DFT results

We ran HSE06 hybrid DFT on PbBF5 [Pmn21] (constrained to the BaBF5 lattice) and found that its strong optical absorption onset E_onset at 10 μm⁻¹ is 7.098 eV, its spectral reflectance at 589 nm is 4.806 %, its n(589 nm) is 1.562, its imaginary part of the refractive index at 589 nm is 0.000, its n(193 nm) is 1.871 and its imaginary part of the refractive index at 193 nm is 0.000.
When C22H24S2 [P-1] (at 1 GPa) is calculated with HSE06+D3 (remark: doubtful), the conduction-band effective mass is 3.36 m₀.
When V2GaS4 [I41/amd] (+2% uniaxial strain along [110]) is calculated with HISS, the total magnetic moment per atom is 0.1 μB per atom.
We ran r2SCAN meta-GGA on InNi4 [Immm] (AFM, alternating (110) planes) and found that its mean atomic volume is 12 A^3/atom.
When W3Mo2 [Fmmm] is calculated with MS2, the computed band-gap energy is 0.0 eV.
We ran B3LYP on MgPb2ZnTe4 [Pmm2] and found that its computed minimum direct band gap is 1.686 eV.
When Co3Pd5 [P4/mmm] (+3% biaxial strain in the (001) plane) is calculated with DFT-LDA, the energy difference ΔE with respect to the unstrained lattice is 17.26 meV per atom and the ⟨σ_∥⟩ (tension positive) is 6.405 GPa.
We ran optB88-vdW on SrIrRhO6 [P312] and found that its total magnetic moment per atom is 0.2 μB per atom.